HSE06 run on 4H-SiC, S replacing Si (S_Si), 4H polytype, charge -1, spin 1/2, on the quasi-cubic site of Si, about Cs symmetry, nucleus: Si with 4 C at 1.88 to 1.89 Å, 1.88 Å from the atom with the most spin, mean of 2 alike (remark: the isotropic part lacks core polarization) finished: Si-29 contact hyperfine constant = 9.91 MHz, ²⁹Si anisotropic HFCC A_aniso (A∥ = A_iso + 2A_aniso) = -1.07 MHz
DD-PBE0 on HSE06 geometries run on diamond cubic Si [Fd-3m], Bi on Si's site next to a vacancy of Si, charge +1, spin 1, about Cs symmetry, nucleus: Si with 4 Si at 2.35 to 2.36 Å, 3.82 Å from the atom with the most spin, mean of 4 alike (remark: the ground state is unsure; the isotropic part lacks core polarization) finished: Si-29 contact hyperfine constant = -9.35 MHz, ²⁹Si anisotropic HFCC A_aniso (A∥ = A_iso + 2A_aniso) = -1.93 MHz